1. neutral In atom interacting with a neutral Pb atom in vacuum, collision: head-on, energy: CM frame, electronic state: lowest found: scalar-relativistic Hartree-Fock (remark: not checked against measurements) distance of closest approach (at 300 eV) 1.039 Å, distance of closest approach (at 1000 eV) 0.775 Å, distance of closest approach (at 3000 eV) 0.569 Å
2. an isolated pair of neutral K and Se atoms, lowest electronic state found, head-on collision, by centre-of-mass energy: scalar-relativistic r²SCAN (remark: not checked against measurements) distance of closest approach (at 1 eV) 1.990 Å, distance of closest approach (at 3 eV) 1.864 Å, distance of closest approach (at 10 eV) 1.619 Å, distance of closest approach (at 30 eV) 1.335 Å, distance of closest approach (at 100 eV) 1.042 Å, distance of closest approach (at 300 eV) 0.774 Å
3. neutral As atom interacting with a neutral Pb atom in vacuum, collision: head-on, energy: CM frame, electronic state: lowest found: scalar-relativistic r²SCAN (remark: not checked against measurements) distance of closest approach (at 300 eV) 0.944 Å, distance of closest approach (at 1000 eV) 0.700 Å, distance of closest approach (at 3000 eV) 0.512 Å
4. neutral Mg atom interacting with a neutral Ti atom in vacuum, collision: head-on, energy: CM frame, electronic state: lowest found: scalar-relativistic MP2 (remark: not checked against measurements) distance of closest approach (at 1 eV) 2.340 Å, distance of closest approach (at 3 eV) 1.948 Å, distance of closest approach (at 10 eV) 1.506 Å, distance of closest approach (at 30 eV) 1.201 Å, distance of closest approach (at 100 eV) 0.906 Å, distance of closest approach (at 300 eV) 0.627 Å
5. neutral V atom interacting with a neutral Ag atom in vacuum, collision: head-on, energy: CM frame, electronic state: lowest found: scalar-relativistic MP2 (remark: not checked against measurements) distance of closest approach (at 10 eV) 1.569 Å, distance of closest approach (at 30 eV) 1.317 Å, distance of closest approach (at 100 eV) 1.047 Å, distance of closest approach (at 300 eV) 0.816 Å, distance of closest approach (at 1000 eV) 0.601 Å, distance of closest approach (at 3000 eV) 0.4171 Å
6. neutral F atom interacting with a neutral Ir atom in vacuum, collision: head-on, energy: CM frame, electronic state: lowest found: scalar-relativistic Hartree-Fock (remark: not checked against measurements; lacks spin-orbit coupling, which matters here) distance of closest approach (at 1 eV) 1.533 Å, distance of closest approach (at 3 eV) 1.464 Å, distance of closest approach (at 10 eV) 1.317 Å, distance of closest approach (at 30 eV) 1.142 Å, distance of closest approach (at 100 eV) 0.912 Å, distance of closest approach (at 300 eV) 0.704 Å
7. neutral Ge atom interacting with a neutral Sn atom in vacuum, collision: head-on, energy: CM frame, electronic state: lowest found: scalar-relativistic PBE0 (remark: not checked against measurements) distance of closest approach (at 1 eV) 1.907 Å, distance of closest approach (at 3 eV) 1.806 Å, distance of closest approach (at 10 eV) 1.612 Å, distance of closest approach (at 30 eV) 1.382 Å, distance of closest approach (at 100 eV) 1.117 Å, distance of closest approach (at 300 eV) 0.890 Å
8. neutral C atom interacting with a neutral Ni atom in vacuum, collision: head-on, energy: CM frame, electronic state: lowest found: scalar-relativistic MP2 (remark: not checked against measurements) distance of closest approach (at 30 eV) 0.881 Å, distance of closest approach (at 100 eV) 0.689 Å, distance of closest approach (at 300 eV) 0.524 Å, distance of closest approach (at 1000 eV) 0.342 Å, distance of closest approach (at 3000 eV) 0.2119 Å